| crystal | symmetry | system | functional | remark | result |
|---|---|---|---|---|---|
| (001)-oriented Gd2S3 surface | #62 | 15.1-Å-thick slab | PBEsol | - | mean NN distance 2.683 Å; distance between the top and bottom atomic planes of the slab 13.49 Å; shortest interatomic contact 2.576 Å |
| Ni4SrO8 | #166 | Ge dopant on an O site (GeO) (site 2 of 2), 1/16 substitution | HISS | - | calculated largest spacing between adjacent energy levels near the Fermi level 1.233 eV; calculated gap between the highest occupied and lowest unoccupied levels 1.233 eV; total magnetic moment per cell 6 μ_B; maximum atom-resolved spin moment 1.748 μ_B |
| LaSc2Zn | P4/mmm | Zr substituting for Sc, 1 in 16 | HSE06 | - | density of states within about 0.4 eV of the Fermi energy 0.833 states/eV per atom |
| YRhZn3Cd | R3m | - | r2SCAN | - | K_0 99 GPa |
| ZnPdCoSc | #216 | - | r2SCAN | - | density of states within about 0.4 eV of the Fermi energy 0.462 states/eV per atom |
| PdCuSn | I4/mmm | neutral Cu-on-Sn antisite, 30-atom cell | MS-PBEl | - | density of states within about 0.4 eV of the Fermi energy 0.405 states/eV per atom |
| Mg3Y3CuZnGa | P3 | neutral Ga-on-Y antisite, 27-atom cell | r²SCAN+D3(BJ) | - | density of states within about 0.4 eV of the Fermi energy 0.622 states/eV per atom |
| Cd5SeS2Te2 | Cm | - | HSE06 | - | formation energy -0.7 eV per atom |
| Au3Rh2NiAg6 | #65 | - | PBEsol | - | volume per atom 16 Å^3/atom |
| Zn2Hg3Cd2Te7 | #8 | - | HSE06 | - | calculated largest spacing between adjacent energy levels near the Fermi level 0.578 eV; calculated gap between the highest occupied and lowest unoccupied levels 0.578 eV |
| BaAs3 | P21/c | (110) surface, 9.9 Å film | LDA | doubtful: it includes the strain energy of another functional's geometry | specific surface energy 0.5 J m⁻² |
| Ag2Te3 | Immm | - | HSE06 | doubtful: it includes the strain energy of another functional's geometry | formation energy 0.0 eV per atom |